Crystal  Space group  System  Method  Remark  Result
aqueous cleavage of the Ge-S bond of Ge(OH)3-SGeH3 (a cluster model of sulfur-passivated germanium) by water  -  3 further explicit waters, in pure water, associative path  r2SCAN-D4/SMD//B3LYP-D4  this method missed its lab check  maximum Gibbs energy rise from the reactants or any minimum to a later transition state at 25 °C 75.8 kJ/mol; per-bond log10 TST rate (rate in s⁻¹) in water alone at T = 25 °C -0.5
ZrO2  P4_2/nmc  Zn(Zr)  DD-RSH-CAM  this charge state isn't settled  nearest-neighbour Zn–O distance, charge state -2 2.04 Å; distance of the Zn atom from the lattice site, charge -2 0.00 Å
gas-phase dissociation IrCp(C4H6)⁺ → IrCp + 1,3-C4H6⁺  -  ligand: butadiene  ωB97M-V//ωB97X-D3(BJ)  not checked against measurements  dissociation energy (T = 0 K) 6.58 eV
ZrNi4Zn  F-43m  r2SCAN structure  r2SCAN meta-GGA  -  ballistic conductance per unit area across the (001) plane 0.444 ×10¹⁵ S/m²; ballistic conductance per unit area across the (110) plane 0.458 ×10¹⁵ S/m²; ballistic conductance per unit area across the (111) plane 0.463 ×10¹⁵ S/m²
clean GaAs(001) beta2(2x4)  -  reaction H2(g) → H* + H* (dissociative adsorption) at the two atoms of one dimer (bare As and bare As), the dimer is a top one, 2.55 nm² cell  HSE06-D3(BJ)//r2SCAN+rVV10  r2SCAN+rVV10 missed its lab check on barriers  forward reaction barrier from the adsorbed state 2.66 eV; apparent barrier referenced to separated reactants 2.54 eV; backward reaction barrier 1.55 eV; Ea,overall (largest energy increase from any state to a later one) 2.66 eV
the aqueous cleavage of the Si-N bond of Si(NH2)2(OH)-NH2 (a cluster model of silicon nitride) by HF2⁻  -  3 further explicit waters, etchant at 1 mol/L, an alternative to the lowest path found, associative path  ωB97M-V/SMD//B3LYP-D4  this method missed its lab check; ωB97M-V's Si-N barriers are far below those from measured etch rates  maximum Gibbs energy rise from the reactants or any minimum to a later transition state at 25 °C 35.4 kJ/mol
the reaction ScBr* + H* → Sc* + HBr* on Al/Sc-terminated Al3Sc(111)  -  -  RPBE//rev-vdW-DF2  this method puts whole depositions too far uphill  energy of reaction with all species adsorbed separately 2.71 eV
amorphous Al2O3 with 7.2 OH per 100 Å² of surface  -  reaction O-H* + Mo(NtBu)2(NMe2)2 → O-Mo(NtBu)2(NMe2)* + HNMe2 (Mo(NtBu)2(NMe2)2 = bis(tert-butylimido)bis(dimethylamido)molybdenum) at a full inhibitor layer of butylphosphonic acid (bound by BuPO3H2 + OH* → PC4H10O3* + H2O; 5.4 per nm²), 1.11 nm² cell  HSE06-D3(BJ)//r2SCAN+rVV10  not checked against measurements; crowded by its periodic images; from a constrained structure, not a true saddle; one patch of a glass that a learned potential made; the reference layer relaxed to a lower form; the slab has a lower form  transition-state energy relative to the adsorbed state 18.43 eV
Ru(PF2)2(PF3)2 adsorbed on Ru(0001)  -  -  r2SCAN+rVV10//rev-vdW-DF2  the same calculation in rev-vdW-DF2 missed its lab check  ΔEf [Ru(s), HF(g), PH3(g), H2(g) reference] -11.95 eV
dried amorphous SiO2, with strained, exposed Si and 1.4 free OH per nm²  -  C atom (in C8H11O2Si; bonded to 2 C and Si) of reacted SiPh(OMe)3 (split into C8H11O2Si (on O) and CH3O (on Si)), coverage 0.69 per nm²  r2SCAN+rVV10  one small patch, and a learned potential made the glass; the surface is metastable, as it has a lower form; other products may be lower  d(C–C) 1.40 Å; interatomic distance between bonded C and Si atoms 1.85 Å; vertical position with respect to the top non-H surface atom prior to adsorption 1.7 Å
reaction Ni(iPr-amd)2* → Ni(CH3CH(CH3)NC(CH2)NCH(CH3)CH3)(iPr-amd)* + H* on Ni/Si-terminated NiSi(111) precovered with 2.6 H per nm²  -  1.54 nm² cell, iPr-amd: N,N'-diisopropylacetamidinate  rev-vdW-DF2  this method missed its lab check on clean surfaces' barriers; the layer rearranges into a higher form than its reference, and a lower one may exist  transition-state energy relative to the gas-phase reactant -1.85 eV
reaction MnOF2(g) + e⁻ → MnOF⁺(g) + F(g) + 2e⁻  -  -  CCSD(T)//ωB97X-D3(BJ)  not checked against measurements; some of this molecule's thresholds have a large triples correction; spin-contaminated  thermodynamic energy threshold E_thr at 0 K 14.60 eV
amorphous InGaZnO4  -  O atom (bonded to 1 In, 1 Ga and 1 Zn; 2.77 Å from the defect) at an O vacancy (charge +2; the missing O was bonded to 2 In and 1 Ga; nearest metals Ga at 2.4 Å, In at 2.5 Å, In at 2.5 Å, Ga at 3.0 Å and Zn at 3.1 Å)  HSE06 on r2SCAN geometries  such values missed their lab check; a learned potential made the glass  oxygen-17 quadrupolar coupling C_Q -4.14 MHz
TiN(100) (bare) versus OH-terminated a-SiO2 at 4.1 per nm²  -  initial uptake of tetrakis(dimethylamido)molybdenum after the inhibitor aniline (100 Pa; a full layer wherever it stays), precursor at 10 Pa  transition-state theory on optB88-vdW//r2SCAN+rVV10 (no better than guessing on published processes)  r2SCAN+rVV10 missed its lab check on sticking probabilities; first steps on ideal surfaces, not a film's selectivity; one patch of a glass that a learned potential made; the slab has a lower form; this approach missed its lab check on selectivity; uptake on SiO2 may be too high; uptake on TiN(100) is rough  log₁₀ of the uptake selectivity ratio, TiN(100) over SiO2, at 150 °C -52.1; log₁₀ of the uptake selectivity ratio, TiN(100) over SiO2, at 250 °C -44.2; log₁₀ of the uptake selectivity ratio, TiN(100) over SiO2, at 350 °C -38.8
carbon at the coherent interface between copper (111) and bilayer hexagonal BN  -  one solute atom per 0.66 nm², matched at 1:1 surface cells, rotated by 0°, BN strained by 0.7% and 0.7%  r2SCAN+rVV10  the same calculation in r2SCAN missed its lab check; an idealized interface, with no sites tried inside the BN; may not be fully relaxed  ΔW_sep per solute atom (Rice-Wang), solute on the Cu fracture surface, negative for embrittlement -0.02 eV; ΔW_sep per unit area, solute staying with the Cu slab on separation 0.00 J m⁻²
amorphous ternary oxide containing indium and zinc in a mole ratio of 1 to 2  -  O atom (bonded to 1 In and 3 Zn; 3.30 Å from the defect) at an O vacancy (charge 0; the missing O was bonded to 2 In and 3 Zn; nearest metals Zn at 2.0 Å, In at 2.0 Å, Zn at 2.1 Å, In at 2.2 Å and Zn at 2.5 Å)  HSE06 on r2SCAN geometries  such values missed their lab check; a learned potential made the glass; it may ionize in a larger cell  oxygen-17 quadrupolar coupling C_Q 4.27 MHz
Cl diffusion along the bcc Mo Σ3[1-10](111) STGB  -  -  r2SCAN meta-GGA  this method missed its lab check  chlorine interstitial or interstitialcy migration barrier in the [1-10] direction 1.32 eV; chlorine interstitial or interstitialcy migration barrier in the [11-2] direction 1.34 eV
In-Ga-Zn oxide (amorphous, 2:1:2 metal atomic ratio)  -  O atom (bonded to 3 Zn; 3.29 Å from the defect) at an O vacancy holding two H (charge +2; as one H on metal and a hydroxyl; the missing O was bonded to 2 In and 2 Zn; nearest metals In at 2.2 Å, In at 2.6 Å, Zn at 2.7 Å, Zn at 3.0 Å and In at 3.8 Å)  HSE06 on r2SCAN geometries  such values missed their lab check; a learned potential made the glass; the structure isn't a minimum in HSE06  oxygen-17 quadrupolar coupling C_Q 5.07 MHz
In-Ga-Zn oxide (amorphous, 1:1:2 metal atomic ratio)  -  O atom (bonded to 1 In, 1 Ga and 1 Zn; 3.68 Å from the defect) at interstitial H (charge +1; as a hydroxyl; nearest metals Zn at 2.2 Å, Zn at 2.4 Å, Zn at 2.5 Å, Ga at 2.5 Å and In at 2.7 Å)  r2SCAN meta-GGA  such values missed their lab check; a learned potential made the glass  oxygen-17 quadrupolar coupling C_Q 5.02 MHz; quadrupole asymmetry parameter η 0.45
H interstitial in an amorphous Ga-Zn mixed oxide (Ga:Zn = 1:5 by moles of metal)  -  -  HSE06 (relaxed in HSE06)  a learned potential made the glass; not checked against measurements; the RPA puts such levels lower in energy; some of its traps are shallow in r2SCAN, and may ionise in a larger cell  SD of the (+1/-1) CTL over sites 0.20 eV; standard deviation of the (+1/-1) charge transition level over sites, after any downhill hop in each charge state 0.20 eV
I adlayer on PtSi(011) with Si termination, indexed with b < a < c  -  1.58 nm² cell  optB88-vdW//rev-vdW-DF2  not checked against measurements  E_form per adsorbate (mean, 0.6 nm⁻², I2(g) reference) -1.62 eV; E_form per adsorbate (mean, 2.5 nm⁻², I2(g) reference) -1.65 eV; E_form per adsorbate (mean, 3.8 nm⁻², I2(g) reference) -1.66 eV; E_form per adsorbate (mean, 5.1 nm⁻², I2(g) reference) -1.67 eV; E_form per adsorbate (mean, 5.7 nm⁻², I2(g) reference) -1.52 eV; E_form per adsorbate (mean, 6.3 nm⁻², I2(g) reference) -1.40 eV
polar orthorhombic (Pca21) Hf0.5Zr0.5O2 with Ti on 6.25% of the cation sites  -  (001) film at -3% biaxial strain, one quasi-random Hf15Zr15Ti2O64 cell, uniform polarization reversal with oxygen crossing the cation planes, through Pbcm  HSE06 on r2SCAN+rVV10 geometries  -  computed bandgap energy (at the transition state) 4.78 eV
amorphous In-Ga-Zn oxide (In:Ga:Zn = 4:2:3)  -  O atom (bonded to 2 In and 2 Zn; 3.00 Å from the defect) at interstitial H (charge -1; as H on metal; nearest metals In at 1.7 Å, In at 2.1 Å, Zn at 2.9 Å, Ga at 3.0 Å and In at 3.1 Å)  r2SCAN meta-GGA  such values missed their lab check; a learned potential made the glass; usually not the lowest form at this charge  oxygen-17 quadrupolar coupling C_Q 2.26 MHz; quadrupole asymmetry parameter η 0.49
single Rh adatom at a B-type step on Rh(111) with Mg in every other edge site  -  -  transition-state theory on RPBE with PBEsol's prefactor  the same calculation in r2SCAN+rVV10 missed its lab check on barriers; the adatom is metastable, as it's lower once it enters or rearranges the surface; the added element's arrangement is assumed  Γ_edge per path for hops along the step foot at 25 °C 1.9 s⁻¹; Γ_edge per path for hops along the step foot at 100 °C 510 s⁻¹; Γ_edge per path for hops along the step foot at 250 °C 300000 s⁻¹; Γ_edge per path for hops along the step foot at 400 °C 1e+07 s⁻¹
aqueous-phase scission of the germanium–silicon bond in Ge(SiH3)3-SiH3 (a molecular model for SiGe) by the F⁻ ion  -  3 further explicit waters, etchant at 1 mol/L, direct path with no adduct  PBE0-D3(BJ)/SMD//B3LYP-D4  this method missed its lab check  ΔGRC relative to isolated reactants (T = 25 °C) 36.3 kJ/mol; Gibbs energy at 25 °C of transition state 1 (Ge–F formation with Ge–Si scission) with respect to the infinitely separated reactants 184.3 kJ/mol; Gibbs free energy change from the separated reactants to the bond-cleaved intermediate bearing a new group on the central atom at 25 °C 182.6 kJ/mol; ΔG_TS2 (Ge-O bond forming + H transfer, T = 25 °C, relative to the free reactants) 190.3 kJ/mol; ΔG of the product complex vs. separated reactants (25 °C) 89.9 kJ/mol
amorphous In-Zn oxide (In:Zn = 1:1)  -  Zn atom (bonded to 4 O; 3.99 Å from the defect) at interstitial H (charge -1; as a hydroxyl; nearest metals Zn at 2.4 Å, Zn at 2.6 Å, Zn at 2.7 Å, Zn at 2.7 Å and Zn at 2.9 Å)  r2SCAN meta-GGA  such values missed their lab check; a learned potential made the glass; it may ionize in a larger cell; metals trap two of the electrons, and in HSE06 such forms are almost never as stable as charge +1; includes a lasting rearrangement of the glass  ⁶⁷Zn NMR quadrupolar coupling parameter C_Q 14.5 MHz; quadrupole asymmetry parameter η 0.83
Ag at the Σ7 (111) twist grain boundary in fcc Cu  -  substituting for Cu, 2.58 solute atoms per nm²  LAK + Landauer transport  the same calculation in r2SCAN missed its lab check on pure metals' clean boundaries; the solute changed the boundary's structure; may not be converged  change in specific resistance relative to the clean grain boundary 0.016 fΩ m²; RA 0.121 fΩ m²; mean electron reflection probability 11.9 %; Landauer conductance per unit area 0.9830 ×10¹⁵ S/m²
amorphous ternary oxide containing indium and gallium in a mole ratio of 1 to 2  -  O atom (bonded to 1 In and 2 Ga; 3.42 Å from the defect) at interstitial H (charge +1; as a hydroxyl; nearest metals Ga at 2.4 Å, In at 2.5 Å, Ga at 2.6 Å, In at 2.7 Å and Ga at 2.8 Å)  HSE06 on r2SCAN geometries  such values missed their lab check; a learned potential made the glass  oxygen-17 quadrupolar coupling C_Q 5.08 MHz
gaseous CH3CH(CH3)NCHCHNC(CH2)CH3  -  10 Pa in 100 Pa of N2  unimolecular rate theory on PBE0-D3(BJ)  the same calculation in ωB97M-V missed its lab check on main-group rates; faster routes may be missing  log10 of the upper limit to the total single-step unimolecular decomposition rate in s⁻¹ at 100 °C -19.3; log10 of the upper limit to the total single-step unimolecular decomposition rate in s⁻¹ at 200 °C -11.2; log10 of the upper limit to the total single-step unimolecular decomposition rate in s⁻¹ at 300 °C -5.9; log10 of the upper limit to the total single-step unimolecular decomposition rate in s⁻¹ at 400 °C -2.2; conservative (lower-bound) decomposition temperature, total one-step unimolecular rate of 0.01 s⁻¹ 405 °C
3C-SiC  F-43m  Te on C's site, charge +2, no free-carrier scattering, 1e20 defects/cm³  HSE06 (partly with r2SCAN force constants) + T-matrix and Boltzmann transport  the same calculation in r2SCAN missed its lab check on dopants that give free carriers  average mass-only phonon-defect scattering rate at 2 THz 1.5 ns⁻¹; average mass-only phonon-defect scattering rate at 3 THz 13 ns⁻¹; average mass-only phonon-defect scattering rate at 4 THz 110 ns⁻¹; average mass-only phonon-defect scattering rate at 6 THz 260 ns⁻¹; average mass-only phonon-defect scattering rate at 8 THz 80 ns⁻¹; average mass-only phonon-defect scattering rate at 12 THz 73 ns⁻¹
the Si-terminated fluorite CoSi2(111) / one sheet of h-BN / Si-terminated fluorite CoSi2(111) junction  -  listed from the bottom up, matched at 4:9:4 surface cells, close-packed rows parallel, the two leads twinned, taking the sheet's zigzag rows  r2SCAN+rVV10  an idealized interface  interlayer spacing (between the h-BN and the upper CoSi2) 3.35 Å; shortest B-Si distance (between the h-BN and the upper CoSi2) 3.41 Å; shortest N-Si distance (between the h-BN and the upper CoSi2) 3.36 Å
the gas-phase dissociative electron attachment e⁻ + MoF4(NH2) → MoF3(NH2)⁻ + F  -  -  r2SCAN-D4//ωB97X-D3(BJ)  not checked against measurements  thermodynamic energy threshold E_thr at 0 K 3.50 eV